EuGeN2 [P3m1], +1% biaxial strain in the (0001) plane by PET-OMat-S (machine-learned potential) => energy relative to the unstrained cell 0.781 meV/atom, mean in-plane stress, positive in tension 0.755 GPa
NiAs-type nickel monosulfide, (0001)-plane biaxial strain: +1.2% by MACE-MPA-0 (machine-learned potential) => energy relative to the unstrained cell 2.350 meV/atom, mean in-plane stress, positive in tension 2.314 GPa
SnGe3 [P-3m1], +4.5% biaxial strain in the (0001) plane, other dimensions held by PBEsol => energy relative to the unstrained cell 42.73 meV/atom, mean in-plane stress, positive in tension 5.316 GPa
PbZrO₃ (PZO) [P4mm], (001) biaxial strain, ε∥ = +1.5%, ε⊥ = 0 by LDA => energy relative to the unstrained cell 6.490 meV/atom, mean in-plane stress, positive in tension 4.791 GPa
rock-salt tantalum monocarbide, (110)-plane biaxial strain: +1.5% by PET-OMat-S (machine-learned potential) => energy relative to the unstrained cell 8.831 meV/atom, mean in-plane stress, positive in tension 8.221 GPa
ordered AlP₀.₇₅As₀.₂₅ [R3m], sheared by +4.5% between the [0001] and [112̄0] axes by GFN1-xTB (tight binding) => energy relative to the unstrained cell 4.137 meV/atom, shear stress 1.368 GPa
BaPb [Cmcm], -1.6% biaxial strain in the (001) plane by PBEsol => energy relative to the unstrained cell 3.736 meV/atom, mean in-plane stress, positive in tension -0.956 GPa
Pb4SnSe4Te [R3m], -2.25% biaxial strain in the (0001) plane, other dimensions held by GFN1-xTB (tight binding) => energy relative to the unstrained cell 17.59 meV/atom, mean in-plane stress, positive in tension -4.944 GPa
LaAgTi₂O₆ (lanthanum silver titanium oxide) [P4/mmm], (001)-plane biaxial strain: +2.4% by PBEsol+U => energy relative to the unstrained cell 13.85 meV/atom, mean in-plane stress, positive in tension 7.544 GPa
MgZn₅O₆ (magnesium zinc oxide) [P31m], (101̄0)-plane biaxial strain: -1% by rigid-ion Morse (force field) => energy relative to the unstrained cell 1.020 meV/atom, mean in-plane stress, positive in tension -1.349 GPa
Al₂TaNbO₈ (aluminum tantalum niobium oxide) [Cm], +3% uniaxial deformation along [100], cell otherwise fixed by PBEsol => energy relative to the unstrained cell 7.414 meV/atom, uniaxial stress, positive in tension 6.687 GPa
CdSnF6 [R-3], +4.5% biaxial strain in the (0001) plane by PBE (remark: doubtful) => energy relative to the unstrained cell 2.947 meV/atom
TaN (tantalum mononitride) [P6₃/mmc], (0001) biaxial strain, ε∥ = -4.5%, ε⊥ = 0 by PET-OMat-S (machine-learned potential) => energy relative to the unstrained cell 116.6 meV/atom, mean in-plane stress, positive in tension -41.43 GPa
B3 zinc(II) oxide, +0.8% axial strain in the [111] direction by rigid-ion Morse (force field) => energy relative to the unstrained cell 0.424 meV/atom, uniaxial stress, positive in tension 1.479 GPa
CdZnSSe [P3m1], +3.6% uniaxial deformation along [0001], cell otherwise fixed by PET-OMAD-S (machine-learned potential) => energy relative to the unstrained cell 10.51 meV/atom, uniaxial stress, positive in tension 3.964 GPa
Ga5AlP4As2 [Cm], -3% biaxial strain in the (100) plane by PBEsol => energy relative to the unstrained cell 16.70 meV/atom, mean in-plane stress, positive in tension -4.319 GPa
Al₆N₅P [P3m1], (0001)-plane biaxial strain: +2% by PBEsol (remark: doubtful) => energy relative to the unstrained cell 8.815 meV/atom
Au-Pd-Sn compound Au₅Pd₃Sn₈ [P3̄m1], (0001)-plane biaxial strain: +0.75% by PET-MAD-S 1.6 (machine-learned potential) => energy relative to the unstrained cell 1.137 meV/atom, mean in-plane stress, positive in tension 1.109 GPa
Pd-Ag compound PdAg₃ [I4/mmm], +3% uniaxial deformation along [001], cell otherwise fixed by EAM (force field) => energy relative to the unstrained cell 5.522 meV/atom, uniaxial stress, positive in tension 3.473 GPa
2H-tungsten diselenide [P6₃/mmc], (0001)-plane biaxial strain: +1.2% by optB88-vdW => energy relative to the unstrained cell 3.897 meV/atom, mean in-plane stress, positive in tension 2.427 GPa
ordered InTe₀.₅Se₀.₅, two-dimensional (2D) nanosheet, isotropic in-plane strain of -2% by PET-OMat-S (machine-learned potential) => energy relative to the unstrained cell 5.816 meV/atom, mean in-plane stress, positive in tension -1.222 N/m
β-germanium(IV) nitride, (0001)-plane biaxial strain: +0.75% by PBE+D3(BJ) (remark: doubtful: it includes the strain energy of another functional's geometry) => energy relative to the unstrained cell 0.287 meV/atom
Fe-Co-Ni compound Fe₂CoNi [Pmmm], +0.5% axial strain in the [010] direction by LDA (remark: doubtful) => energy relative to the unstrained cell 0.247 meV/atom, uniaxial stress, positive in tension 1.141 GPa
In₃GaTe₂Se₂ [F222], -2% axial strain in the [001] direction by WC => energy relative to the unstrained cell 1.556 meV/atom, uniaxial stress, positive in tension -0.928 GPa
Fe-Pt-Pd-Ni compound Fe₂PtPdNi₂ [P2/m], sheared by +2.25% between the [001] and [010] axes by MACE-MPA-0 (machine-learned potential) => energy relative to the unstrained cell 1.431 meV/atom, shear stress 1.541 GPa
In₂GaAlS₅O [Cm], -1.2% axial strain in the [010] direction by PBEsol => energy relative to the unstrained cell 1.091 meV/atom, uniaxial stress, positive in tension -1.480 GPa
ordered Ge₀.₅Si₂.₅N₄ [R3̄m], (0001)-plane biaxial strain: -2% by GFN1-xTB (tight binding) => energy relative to the unstrained cell 12.91 meV/atom, mean in-plane stress, positive in tension -11.67 GPa
BaSrHfTiO₆ [Pmmm], +1.5% axial strain in the [001] direction by MACE-MPA-0 (machine-learned potential) => energy relative to the unstrained cell 2.363 meV/atom, uniaxial stress, positive in tension 3.698 GPa
InAuS₃ (indium gold sulfide) [C2/c], (100)-plane biaxial strain: -2.4% by PBE => energy relative to the unstrained cell 4.528 meV/atom, mean in-plane stress, positive in tension -1.355 GPa
Ru-Al compound RuAl₂ [I4/mmm], (001)-plane biaxial strain: -0.5% by MACE-MPA-0 (machine-learned potential) => energy relative to the unstrained cell 0.703 meV/atom, mean in-plane stress, positive in tension -1.650 GPa
OsSnO [Pmn21], -1.2% biaxial strain in the (001) plane by MACE-MPA-0+D3(BJ) (machine-learned potential) (remark: doubtful: it relaxed to a cell whose proportions differ from the given one's by over 8%) => energy relative to the unstrained cell 2.374 meV/atom, mean in-plane stress, positive in tension -2.170 GPa
ordered SnS₀.₅Se₁.₅ [P3m1], (0001) biaxial strain, ε∥ = -2.25%, ε⊥ = 0 by PBE+D3(BJ) => energy relative to the unstrained cell 11.68 meV/atom, mean in-plane stress, positive in tension -3.473 GPa